Simulation summary

[rev-vdW-DF2] substitutional CH on the Se site in freestanding single-layer 1T-SnSe2 (remark: a lower bound, as the guest's own compounds aren't counted; not checked against measurements): neutral formation energy, Sn-rich, with C from graphite and H from H2 gas = 2.57 eV, neutral formation energy, Se-rich, with C from graphite and H from H2 gas = 2.98 eV
[HSE] alpha-Al2O3 (R-3c), Ag_Al, charge -1, spin 1/2, about C1 symmetry, nucleus: O with 3 Al at 1.81 to 1.95 Å and 1 Ag at 2.02 Å, 2.02 Å from the atom with the most spin: Fermi contact hyperfine coupling a_iso of ¹⁷O = -55.5 MHz, ¹⁷O dipolar hyperfine coupling T (A∥ = a_iso + 2T) = -26.4 MHz, integrated spin magnetization in the atom's Voronoi volume = 0.148 electrons, l = 0 projected spin population in the atom's PAW sphere = 0.007 electrons, Np↑ − Np↓ in the atom's PAW sphere = 0.129 electrons
[LAK on r2SCAN geometries] amorphous In-Zn-O with In:Zn = 1:1, O atom (bonded to 1 In and 3 Zn; 3.23 Å from the defect) at an O vacancy with one H 4.6 Å away (charge -1; as H on metal; the missing O was bonded to 3 In and 1 Zn; the metals nearest to the vacant site are In at 1.7 Å, In at 2.3 Å, In at 2.5 Å, In at 2.5 Å and Zn at 3.5 Å) (remark: such values missed their lab check; a learned potential made the glass; it may ionize in a larger cell; metals trap two of the electrons, and in HSE06 such forms are almost never as stable as charge +1): ¹⁷O NMR quadrupolar coupling parameter C_Q = 2.97 MHz
[harmonic transition-state theory on r2SCAN+rVV10//rev-vdW-DF2] the reaction SiH2Cl2* → SiHCl2* + H* on Si-terminated tetragonal WSi2(112) precovered with 8.0 Cl per nm², 1.24 nm² cell (remark: the same calculation in rev-vdW-DF2 missed its lab check on clean surfaces' barriers; the layer has a lower arrangement that the search missed; the surface itself rearranges; counts from the reactant's rearranged layer; the top may be too high, as its layer is in a higher form than the reactant's; may include a further rebuilding of the surface): log10 of the probability of reaction per impinging gas molecule at 300 °C, provided the layer does not block it = -21.6
[harmonic transition-state theory on optB88-vdW//rev-vdW-DF2] SiH2I2* → SiH2I* + I* on Ru/Si-terminated CsCl-type RuSi(110) with 12.3 F/nm² preadsorbed, slab area 0.97 × 10⁻¹⁴ cm² per cell (remark: the same calculation in rev-vdW-DF2 missed its lab check on clean surfaces' barriers; the surface itself rearranges; the layer rearranges into a lower form than its reference; an adsorbed state may be short-lived; it may split as it lands; the layer has a lower arrangement that the search missed; counts from the reactant's rearranged layer; the top may be too high, as its layer is in a higher form than the reactant's; may include a further rebuilding of the surface; only an estimate, as no saddle converged; further bonds break past the saddle): decadic logarithm of the forward rate coefficient in s⁻¹ at 200 °C = -5.0, decadic logarithm of the forward rate coefficient in s⁻¹ at 300 °C = -2.1, decadic logarithm of the forward rate coefficient in s⁻¹ at 400 °C = -0.1
[LAK on r2SCAN geometries] amorphous In-Zn oxide (In:Zn = 1:5), Zn atom (neighbours O at 1.95, 1.97, 2.06 and 2.16 Å; nearest metal Zn at 2.55 Å; 3.5 Å from the defect) at an O vacancy holding one H (charge 0; as H on metal; the missing O was bonded to 1 In and 3 Zn; nearest metals Zn at 1.7 Å, Zn at 2.0 Å, Zn at 2.2 Å, In at 2.7 Å and Zn at 3.2 Å) (remark: not checked against measurements; a learned potential made the glass; the isotropic part lacks core polarization): zinc-67 isotropic hyperfine constant = 16.7 MHz, smallest-magnitude ⁶⁷Zn A-tensor principal component = 10.8 MHz, ⁶⁷Zn hyperfine principal value (intermediate in magnitude) = 15.3 MHz, largest-magnitude principal value of the ⁶⁷Zn hyperfine tensor = 24.0 MHz
[r²SCAN] Si-terminated NiSi2(111)/Ta-terminated TaN(0001) (WC type) coincidence interface with S on the Ni site, areal solute density 1/0.88 nm⁻², commensurate 7:12 surface cells, θ = 10.9°, ε(TaN) = -1%, -1% (remark: not checked against measurements; an idealized interface, with no sites tried inside the TaN; the host has moments that may be an artifact; the conductor would break within itself first): free-surface segregation energy from a substitutional site in bulk NiSi2 (negative if bound), solute on the NiSi2 fracture surface = -3.72 eV
[HSE] InAlP2 (P-4m2), Zn_i (remark: a lower state may be missing; a further charge may be stable; this method missed its lab check): most positive thermodynamically stable charge state = 2 e, q_min (lowest stable charge state) = 0.00 e
[r2SCAN ΔSCF on r2SCAN+rVV10 geometries] H/Ru(0001) (1 ML, fcc hollow), Si atom (bonded to 2 H and 2 N, and to 3 Ru of the surface) of intact adsorbed SiH2(NEt2)2, adsorbate coverage of 0.63 per nm² (remark: its lab check passed, but had no case like this; at best metastable, as a reacted form is lower): binding energy of the Si 2p3/2 photoemission line (zero at the Fermi level, calibrated using one measured line) = 100.62 eV
[HISS + transition-state theory with a kT/h prefactor] native O atom near the interface of amorphous SiO2 on beta-Ga2O3(-201), 1.0 Å into the β-Ga2O3 from interface 1, total charge +1, reaction: O-H → H on another O, sought towards the channel's middle (remark: one path at one site in one model; not checked against measurements): log10 of the forward rate constant (s⁻¹) from the ZPE-corrected barrier at 125 °C = -11.8, log10 of the forward rate constant (s⁻¹) from the ZPE-corrected barrier at 400 °C = -1.5, common logarithm of the zero-point-corrected back-reaction rate in s⁻¹ at 125 °C = -11.4, common logarithm of the zero-point-corrected back-reaction rate in s⁻¹ at 400 °C = -1.2
[DD-r2SCAN + one-dimensional multiphonon theory with HSE06 coupling] diamond-cubic Ge, C_Ge-C_Ge complex, total spin moment of 1 μB in the -1 charge state and 0 μB in the -2 charge state (remark: the spin is unsure; the pair isn't bound at some charges; such values missed their lab check badly, and real capture can be far faster): σn (direct multiphonon, 300 K, q = -1) = 6.9e-16 cm²
[r²SCAN] wurtzite-type GaN with lithium substituted on 12.5% and silicon on 25% of the cation sites, zero stress, one Ga30Si12Li6N48 SQS supercell, coherent switching path through the planar layered-hexagonal structure (remark: not checked against measurements): polarization reversal barrier = 419.9 meV per formula unit, energy difference between the reversed and initial states at fixed dopant positions = 0.9 meV per formula unit, spontaneous polarisation along c, taken as half the switched charge = 139.5 μC cm⁻²
[HSE] B1 PbSe, Ag_i, using elemental reference phases for the atomic chemical potentials (remark: a lower state may be missing; not checked against measurements): defect formation energy E^f for a mid-gap Fermi level = 1.03 eV, favoured charge state with the Fermi energy at the middle of the band gap = 1 e, charge-state +1 formation energy (EF at the VB maximum) = 0.67 eV
[r2SCAN on HSE06 geometries] quartz (SiO2) (P3221), Mg_Si-Hf_Si complex, charge -1, spin 1/2, about C1 symmetry, nucleus: O with 1 Hf at 2.01 Å and 1 Mg at 2.03 Å, with the most spin (remark: HSE06, which gave the structure, may spread the hole too far; in a test radical the isotropic part was over 25% off the all-electron value): Fermi contact hyperfine coupling a_iso of ¹⁷O = -85.9 MHz, ¹⁷O dipolar hyperfine coupling T (A∥ = a_iso + 2T) = -109 MHz
[r2SCAN+rVV10] Hf0.5Zr0.5O2 (polar orthorhombic Pca2₁) doped with Ba on 3.12% of the cation sublattice and charge-balanced by vacancies on 1.56% of O sites, (001) film, +2% biaxial strain, Zr16Hf15BaO63 SQS cell, homogeneous polarization switching with polar and spacer layers interchanged (remark: this method missed its lab check; the path passes a structure below both polar states; real films switch at far lower fields): Ec,int from the path's maximum slope, forward direction = 15.8 MV/cm, intrinsic coercive field from the maximum slope of the switching path, backward = 14.0 MV/cm
[harmonic transition-state theory on r2SCAN+rVV10//rev-vdW-DF2] elementary step CH3CH2CH2CH2* + * → CH3CH2CHCH2* + H* on Rh(100) (remark: the same calculation in rev-vdW-DF2 missed its lab check on barriers): decadic logarithm of the forward rate coefficient in s⁻¹ at 200 °C = 12.5, decadic logarithm of the forward rate coefficient in s⁻¹ at 300 °C = 12.6, decadic logarithm of the forward rate coefficient in s⁻¹ at 400 °C = 12.6, log₁₀(k_−1/s⁻¹), reverse step, per site with θ = 1 for each reacting adsorbate, T = 300 °C = 6.8
[HSE06 on r2SCAN geometries] amorphous In-Ga oxide (In:Ga = 1:2), O atom (neighbours Ga at 1.82 Å (which has 4 O), Ga at 1.83 Å (4 O), In at 2.32 Å (5 O); 3.37 Å from the defect) at an O vacancy holding one H (charge +1; as H on metal; the missing O was bonded to 1 In and 2 Ga; nearest metals Ga at 1.9 Å, In at 2.2 Å, Ga at 2.3 Å, Ga at 3.1 Å and Ga at 3.7 Å) (remark: such values missed their lab check; a learned potential made the glass): ¹⁷O NMR quadrupolar coupling parameter C_Q = 5.13 MHz, EFG asymmetry parameter η = 0.39
[GGA-PBEsol] a-Mo48Si12N40, formed by rapid cooling of the melt (remark: a learned potential made the glass): Si-to-closest-Si separation (typ.) = 2.96 Å, representative nearest-N distance for Si atoms = 1.80 Å, representative nearest-Mo distance for Si atoms = 2.50 Å, N-to-closest-N separation (typ.) = 2.66 Å, representative nearest-Mo distance for N atoms = 2.02 Å, Mo-to-closest-Mo separation (typ.) = 2.68 Å
[GGA-PBEsol] polar o-phase Hf0.5Zr0.5O2 (Pca2_1) doped with Sr on 3.12% of cation sites, with 1.56% of the O sites vacant for charge compensation and a further 1.56% vacant uncompensated, zero pressure, one Zr16Hf15SrO62 SQS (remark: not checked against measurements): unit-cell edge length a = 5.233 Å, b lattice parameter = 5.047 Å, c lattice parameter = 5.083 Å
[PBEsol on r2SCAN+rVV10 geometries] ferroelectric o-phase (Pca21) Hf0.5Zr0.5O2 (001) layer between two grounded Mo (110) contacts, N = 8 cation planes, ordered solid solution, bcc Mo coherently strained to the film, abrupt single-domain slab, P measured from cubic Fm-3m fluorite, one monolayer of Ti in place of the top electrode's first plane, polarized away from the top interface (remark: the same calculation in HSE06 missed its lab check): φBn at the interface where P points from the electrode into the film = 0.89 eV, φBn at the interface where P points from the film into the electrode = 1.39 eV, hole Schottky barrier height with polarization pointing away from the interface = 3.16 eV, hole barrier height for polarization directed toward the interface = 2.65 eV
[r2SCAN on HSE06 geometries] diamond cubic Si (Fd-3m), Cr_i-Zn_Si complex, charge -1, spin 5/2, about C3v symmetry, nucleus: Zn with 4 Si at 2.28 to 2.45 Å and 1 Cr at 2.48 Å, part of the defect, 2.48 Å from the atom with the most spin (remark: the isotropic part lacks core polarization): a_iso(⁶⁷Zn) = -1.25 MHz, b(⁶⁷Zn) (hyperfine convention A∥ = a + 2b) = -0.11 MHz
[GGA-PBEsol] RhAl (Pm-3m), randomly placed F atoms on Rh sites, 6.1 per 100 lattice sites, or 12% of the Rh sites (remark: many defects may have changed form on relaxing): rms displacement u_rms of atoms from their lattice sites = 0.29 Å, largest principal lattice strain in any cell vs. the perfect crystal at the same volume (±2 points) = 0.6 %
[r2SCAN ΔSCF on r2SCAN+rVV10 geometries] (111) facet of Y2O3 in the bixbyite structure, hydroxylated to 3.1 bridging OH per nm², surface O atom (bonded to H and 3 Y; 0.6 Å below the adsorbate-free surface's top heavy atom) beside reacted hexafluoroacetylacetone (enol) (split into C5HF6O2 (on Y) and H (on O)), adsorbate coverage of 0.52 per nm² (remark: its lab check passed, but had no case like this; other products may be lower): O 1s core ionization energy (relative to the vacuum level of the surface with no adsorbate, calibrated using one experimental peak) = 535.62 eV, ΔEB(O 1s) relative to the substrate line = 2.73 eV, initial-state component of the O 1s binding energy shift with respect to the substrate line = 1.48 eV, O 1s core-level shift from the substrate line (final-state part only) = 1.25 eV
[r2SCAN ΔSCF] metal-insulator-metal stack (amorphous Al2O3, Mo(110) electrodes, O excess of 6.2 atoms/nm²), Al atom (bonded to 4 O at 1.78 to 1.90 Å and 1 Mo at 3.14 Å; 2.2 Å from the defect's centre; 2.4 Å into the amorphous Al2O3 from the electrode's outer plane) at an O vacancy (1.2 Å outside the electrode's outer plane) in a stack (remark: atoms' shifts narrowly missed their lab check; one small model of the interface; the stack has a lower, rebuilt form; the frozen core made Al's shifts 12% off in test molecules): XPS binding-energy shift of Al 2p from the same atom's defect-free value = -0.33 eV
[HSE06 ΔSCF on r2SCAN+rVV10 geometries] hydroxylated m-HfO2(001) at a bridging OH coverage of 7.6 nm⁻², N atom (in C8H25N4Sn; bonded to 2 C and Sn; accepting an H bond from O) of reacted Sn(NMe2)4 (turned into C8H25N4Sn (with H from the slab, on Hf and O)), adsorbate coverage of 0.95 per nm² (remark: not checked against measurements; other products may be lower): N 1s core-electron binding energy shift (ΔCEBE) relative to N attached to 2 C and one Sn in gaseous Sn(N(CH3)2)4 = -0.05 eV
[r²SCAN] amorphous In-Zn-O with In:Zn = 1:2, O atom (bonded to 3 Zn; 2.81 Å from the defect) at an O vacancy with two H 4.1 and 4.2 Å away (charge 0; as two H on metals; the missing O was bonded to 4 In; the metals nearest to the vacant site are In at 2.3 Å, In at 2.6 Å, In at 2.6 Å, In at 2.8 Å and Zn at 3.0 Å) (remark: not checked against measurements; a learned potential made the glass; with the core hole its sign may differ): initial-state O 1s binding energy relative to the average for oxygen in the defect-free film = -0.79 eV, initial-state O 1s core-level shift (CLS) from the same atom's binding energy in the pristine structure = -0.20 eV
[r2SCAN+rVV10] TiN/o-Hf0.5Zr0.5O2/TiN stack in short circuit ((001)-oriented Pca2_1 film, Ti-terminated (111) electrodes), 8 cation planes thick, ordered alloy, rock-salt TiN strained to fit the film, abrupt single-domain model, polarization counted from cubic fluorite, polarized from bottom to top, with one added H atom between cation planes 7 and 8 from the bottom, one per 79 Å², neutral cell, planes counted from the interface that the polarization points away from (remark: not checked against measurements; the film became distorted at an interface): DOS(EF) of cation plane 7 = 0.037 per eV per cation, DOS(EF) of cation plane 8 = 0.27 per eV per cation
[LAK on r2SCAN geometries] In-Ga-Zn oxide (amorphous, 3:2:1 metal atomic ratio), O atom (bonded to 3 In and 1 Zn; 3.37 Å from the defect) at an O vacancy holding one H (charge +1; as H on metal; the missing O was bonded to 1 In, 1 Ga and 2 Zn; nearest metals Ga at 1.9 Å, Zn at 2.3 Å, In at 2.5 Å, Zn at 2.6 Å and Ga at 3.2 Å) (remark: such values missed their lab check; a learned potential made the glass; includes a lasting rearrangement of the glass): ¹⁷O NMR quadrupolar coupling parameter C_Q = -2.22 MHz
[HSE06-D3(BJ) on r2SCAN+rVV10 geometries] one Se atom on free-standing monolayer 1H-MoS2 with O in place of one S of the upper face (remark: r2SCAN+rVV10 missed the one such barrier measured; bonds of the sheet break open; new bonds form within the sheet; partly strain, at r2SCAN+rVV10's lattice constant): energy of the penetration transition state with respect to the isolated atom = 4.87 eV, ΔETS (permeation, pristine-sheet adatom reference) = 6.47 eV
[PBEsol at r2SCAN's lattice] 2H-AlN, P_Al, charge +2, C3v symmetry, atom: the defect's P, with 4 N as neighbours: Einstein frequency along the stiffest axis (all other atoms fixed) = 585 cm⁻¹
[r2SCAN + T-matrix] wurtzite InN, Al_In, uncharged (remark: not checked against measurements): frequency of the lowest phonon-scattering resonance, sharp or broad, determined from scattering phase shifts = 5.0 THz
[collision-limit rate theory on PW6B95-D3(BJ)//ωB97X-D3(BJ)] the gas-phase protolysis NiCl2 + (CH3)2NNH2 → Ni(CH3N(CH3)NH)Cl + HCl (remark: the same calculation in ωB97M-V missed its lab check on rates; no saddle was found, and the real rate may be far lower; a ground state's spin is unsure; the pair may be trapped as a complex): log10 k∞ at 100 °C (upper limit, k∞ in cm³ molecule⁻¹ s⁻¹) = -15.0, log10 k∞ at 200 °C (upper limit, k∞ in cm³ molecule⁻¹ s⁻¹) = -13.8, log10 k∞ at 300 °C (upper limit, k∞ in cm³ molecule⁻¹ s⁻¹) = -13.0, log10 k∞ at 400 °C (upper limit, k∞ in cm³ molecule⁻¹ s⁻¹) = -12.4